* B19 TiAu martensite, under biaxial strain of -2% in the (100) plane: EAM (force field) (remark: without LO-TO splitting) highest zone-center phonon 220 cm⁻¹
* TiMoCu (P4/nmm): hybrid DFT (HSE06) formation energy -0.1 eV per atom